Calculated properties

Within MACE-MPA-0 (machine-learned potential), TaNb₃V₂C₃ [Cm] (under +2.25% shear between [001] and [010]) is found to have an E_strain of 1.202 meV per atom and a shear stress component of 1.308 GPa.

BaSrZr2O6 [P4/mmm] (-1.5% biaxial strain in the (001) plane) was studied in DFT-PBEsol, where its electron effective mass m* equals 0.48 m0.

Within DFT-PBEsol, NaSr2AsI2 [P-6m2] is found to have a crystallographic density Dx of 4.200 g/cm^3, a ⟨dNN⟩ of 3.170 Å, a lattice parameter along the a axis of 4.432 Å, a unit-cell parameter c of 12.25 Å and an average of the 6 shortest interatomic distances from the Na site of 3.266 Å.

InAl₅N₆ [P3m1] (at 5 GPa) was studied in SCAN, where its computed band gap Eg equals 1.88 eV.

MgZnSSe [P3m1] (+1% biaxial strain in the (0001) plane) was studied in DFT-PBE, where its electron effective mass m* equals 0.20 m0.

Within DFT-PBE, Ta₂TiC₃ [P3̄m1] (uniaxially strained by -3.6% along [0001]) is found to have a V/N of 10.7 Å³/atom.

Within PET-OMAD-S (machine-learned potential), KCu₄In₆ [P6̄m2] is found to have a lowest zone-centre optic mode frequency (negative when imaginary) of 46.72 cm^-1.

Within MACE-MPA-0 (machine-learned potential), InGaNAs [P3m1] is found to have an elastic tensor component C44 of 24.32 GPa.